Computed values

apatite-type V3Sr5O12F / r²SCAN / mean atoms-in-molecules (AIM) basin volume for Sr 17.0 Å3 / mean atoms-in-molecules (AIM) basin volume for V 7.5 Å3 / mean atoms-in-molecules (AIM) basin volume for O 16.3 Å3 / mean atoms-in-molecules (AIM) basin volume for F 19.3 Å3